Computed values

[G0W0@ωB97X-D3(BJ)//ωB97X-D3(BJ)] gaseous HNEtMe, name: ethylmethylamine (remark: not checked against measurements): binding energy of the occupied level numbered 10 from the HOMO, degenerate sets counted once = 20.2 eV, binding energy of the occupied level numbered 11 from the HOMO, degenerate sets counted once = 21.7 eV, binding energy of the occupied level numbered 12 from the HOMO, degenerate sets counted once = 24.1 eV, binding energy of the occupied level numbered 13 from the HOMO, degenerate sets counted once = 28.2 eV
[r²SCAN on r²SCAN+rVV10 geometries] 2H-stacked WS2 (P63/mmc) in which iron substitutes for 4.17% of the tungsten atoms (impurity density 7.7×10²⁰ cm⁻³), bulk layered structure, periodic neutral dopants, host r2SCAN+rVV10 lattice, Wyckoff site symmetry -6m2, SOC off (remark: not checked against measurements; another form is close in energy, and other methods may prefer it): shift of the lowest majority-spin component of the split CBM relative to the undoped CBM = 0.052 eV, spectral weight of the lowest majority-spin level of the split conduction band minimum = 64 %, shift of the second-lowest majority-spin component of the split CBM relative to the undoped CBM = 0.234 eV, w2 of the split conduction band minimum (majority spin) = 23 %
[r²SCAN+rVV10//rev-vdW-DF2] solid C6H18Cl2NSbSi2 (SMILES C[Si](C)(C)[N]([Sb]([Cl])[Cl])[Si](C)(C)C), molecular crystal in the P-1 structure, primitive cell of 4 formula units (remark: the same calculation in rev-vdW-DF2 missed its lab check on differences between like compounds): static sublimation energy without vibrational contributions = 103.3 kJ mol⁻¹, ΔH_subl at 298 K (est., static energy less 2RT) = 98.3 kJ mol⁻¹
[rev-vdW-DF2] bare NiAl(110), ordered monolayer of the carboxylic acid C3H6O2 (R-COOH → RCOO* + ½ H2, R = ethyl), 3.46 molecules per nm², 2 per cell: ⟨N_bonds⟩ (molecule–surface) = 2 per molecule, mean bonding distance between oxygen in the molecule and aluminum in the surface = 1.90 Å
[DD-PBE0 on HSE06 geometries] zircon-type hafnium orthosilicate, point defect Co_{Hf}, charge -2, spin 3/2, about Cs symmetry, nucleus: Hf with 8 O at 2.04 to 2.33 Å, 3.5 Å from the atom with the most spin: net spin within the atom's Voronoi cell = 0.001 electrons
[r²SCAN] substitutional Zr on the W site in amorphous W4N, mean of the per-site values (remark: not checked against measurements; a learned potential made the glass; only 1 site gave a value; sites were chosen for an easy hop of the host's atom): Eb(solute–V_W), neighbouring pair, positive for attraction = 0.71 eV, activation barrier for a jump into an adjacent vacant W site = 0.13 eV, Q − Q_self for the vacancy hop, with W as the self-diffusing atom (barrier difference less binding) = -2.08 eV
[G0W0@ωB97X-D3(BJ)//ωB97X-D3(BJ)] gaseous SbEt3, name: triethylantimony: binding energy of the occupied level numbered 1 from the HOMO, degenerate sets counted once = 8.2 eV
[ωB97M-V/SMD//B3LYP-D4] aqueous cleavage of the Si-N bond of SiCl(OH)2-NHSiH3 (a cluster model of nitride with leftover Cl) by HF with HCl, 3 extra explicit H2O, [preassociated etchant] = 1 M, associative mechanism (remark: this method missed its lab check; the change with temperature is unreliable; ωB97M-V's Si-N barriers are far below those from measured etch rates): activation free energy at 80 °C (largest rise from the reactants or any earlier minimum) = 50.3 kJ mol⁻¹, common logarithm of the transition-state theory (TST) rate per bond per second with 1 molar pre-associated etchant at 80 °C = 5.4